Computed values

## α-cristobalite SiO2(101) at a hydroxyl coverage of 4.9 nm⁻² (one OH per silanol Si), reaction O-WF5* + Me2NNH2 → O-WF4(NHNMe2)* + HF (co-reactant's ligand exchange; following O-H* + WF6 → O-WF5* + HF; the grafted W is bonded to one O of the surface), periodic cell with a 1.63 nm² cross section
transition-state theory on HSE06-D3(BJ)//r2SCAN+rVV10 results
remark: r2SCAN+rVV10 missed its lab check on barriers
decadic logarithm of the unimolecular rate constant (s⁻¹) for reaction of the adsorbed complex at 100 °C: -3.3
decadic logarithm of the unimolecular rate constant (s⁻¹) for reaction of the adsorbed complex at 200 °C: -0.4
decadic logarithm of the unimolecular rate constant (s⁻¹) for reaction of the adsorbed complex at 300 °C: 1.5
decadic logarithm of the unimolecular rate constant (s⁻¹) for reaction of the adsorbed complex at 400 °C: 2.8

## α-Al2O3(0001) hydroxylated to 5.1 terminal OH and 5.1 bridging OH per nm², etch step *Al + *OH + HBr(g) → *Al-Br + H2O(g) (HBr turning OH into H2O), periodic slab with a lateral area of 1.37 nm²
transition-state theory on HSE06-D3(BJ)//r2SCAN+rVV10 results
remark: not checked against measurements; a barrierless path may exist; a higher saddle may lie on the way; other bonds change too; the products lie above the transition state; the saddle covers only a later part of the step
log10 rate constant for passage from the start of the path through the transition state (s⁻¹, T = 25 °C): 10.0
log10 rate constant for passage from the start of the path through the transition state (s⁻¹, T = 250 °C): 11.0
log10 rate constant for passage from the start of the path through the transition state (s⁻¹, T = 600 °C): 11.5